First-principles data

compound & space group & system & method & remark & surface energy [J/m²] \\
\hline
orthorhombic RhGe (rhodium germanide) & Pnma, No. 62 & (001) surface, 9.7 Å thick & PET-OMat-S (machine-learned potential) & - & 1.38 \\
(110)-oriented tetragonal AlCu surface & P4/mmm, No. 123 & 4.1 Å thick & RPBE+D3 & doubtful: it includes the strain energy of another functional's geometry & 1.61 \\
(010)-oriented monoclinic BiScLi$_{2}$S$_{4}$ surface & C2/m, No. 12 & 7.6 Å thick & PET-OMat-S+D3(BJ) (machine-learned potential) & - & 0.81 \\
(010)-oriented orthorhombic WNb$_{3}$Si$_{8}$ surface & Immm, No. 71 & 12.2 Å thick & DFT-PBE & - & 1.92 \\
(110)-oriented tetragonal Cr$_{2}$Nb$_{2}$CN surface & P4mm, No. 99 & 8.6 Å thick & DFT-PBEsol & - & 2.15 \\
rhombohedral ZnGeN$_{2}$ (zinc germanium nitride) & R3m, No. 160 & (11$\bar{2}$0) surface, 8.1 Å thick & DFT-PBE & - & 1.09 \\
Fe2CoNi & P4/mmm & (110) surface, 8.2 Å film & DFT-PBE & - & 1.89 \\
scheelite-type HfSiO4 & I41/a & (001) surface, 7.9 Å film & DFT-PBE & - & 0.89 \\
(110)-oriented tetragonal ordered Sc$_{0.6}$In$_{0.4}$N surface & I4/mmm, No. 139 & 4.6 Å thick & DFT-r2SCAN & doubtful: it includes the strain energy of another functional's geometry & 1.15 \\
Sn2Si3C2Ge3 & R3m & (11-20) surface, 3.7 Å film & DFT-r2SCAN & - & 0.53 \\
LuY & R-3m & (10-10) surface, 7.0 Å film & DFT-PBEsol & - & 1.22 \\
(010)-oriented E-phase NiTiSi surface & - & 3.7 Å thick & PW91 & doubtful: it includes the strain energy of another functional's geometry & 2.36 \\
(010)-oriented monoclinic B$_{4}$N$_{3}$P surface & Cm, No. 8 & 5.4 Å thick & DFT-PBEsol & - & -0.49 \\
(111)-oriented L12 Ni$_{3}$Mn surface & Pm$\bar{3}$m, No. 221 & 8.1 Å thick & PET-OMat-S (machine-learned potential) & - & 2.06 \\
(100)-oriented tetragonal Co$_{2}$Sb surface & P4/nmm, No. 129 & 7.4 Å thick & DFT (LDA) & doubtful: it includes the strain energy of another functional's geometry & 1.94 \\
(100)-oriented monoclinic Sc$_{4}$YN$_{5}$ surface & C2/m, No. 12 & 9.4 Å thick & DFT-PBE & - & 2.76 \\